Calculated properties

low-density amorphous InGaZnO$_{4}$ (5.24 g/cm³), O atom (bonded to 2 In and 1 Zn; 3.15 Å from the defect) at interstitial H (charge -1; as H on metal; nearest metals In at 1.9 Å, In at 2.1 Å, Ga at 3.1 Å, Zn at 3.3 Å and Zn at 3.5 Å)
functional: LAK on r2SCAN geometries
remark: such values missed their lab check; a learned potential made the glass; usually not the lowest form at this charge
C_Q(¹⁷O): 5.43 MHz